{"formula": "In2Ga2SSe3", "sg": "P3m1", "case": "neutral S-on-Se antisite (site 1 of 3), under -0.5% of biaxial strain in the (0001) plane, 32-atom cell", "xc": "PBE+D3(BJ)", "mean outward displacement of first-shell atoms from the defect site [Å]": -0.019, "displacement d_max of the most displaced host atom [Å]": 0.021}